DFT results

According to r²SCAN+rVV10, tetragonal (P42/nmc) Hf0.5Zr0.5O2 with Se on 3.12% of the anion sites (fully relaxed Hf16Zr16O62Se2 supercell, one special quasi-random structure) (remark: not checked against measurements; the tetragonal cell is distorted, and is tetragonal only on average) has a K_VRH of 193 GPa and a G_VRH of 64 GPa.

According to r²SCAN+rVV10, Si- and Ti-codoped o-HfO2 (Pca2₁), Si at 3.12% and Ti at 3.12% of the cation sublattice (fully relaxed Hf30SiTiO64 supercell, one special quasi-random structure) (remark: not checked against measurements) has a K_VRH of 190 GPa and a G_VRH of 105 GPa.